First-principles data

O vacancy with added H near the amorphous HfO2/amorphous Al2O3 interface, z = 0.9 Å into amorphous Al2O3, with z = 0 at interface 1 by HISS (remark: one site in one model; includes a wider rearrangement of the stack; the same calculation in HSE06 missed its lab check) → E(+1/-1) − E_V, with E_V of amorphous HfO2 5.15 eV
O vacancy with added S near the amorphous HfO2/amorphous SiO2 interface, z = 0.3 Å into amorphous HfO2, with z = 0 at interface 1 by r²SCAN (remark: one site in one model; the glass itself may hold the carrier; includes a wider rearrangement of the stack; the same calculation in HSE06 missed its lab check) → E(+2/0) − E_V, with E_V of amorphous HfO2 0.79 eV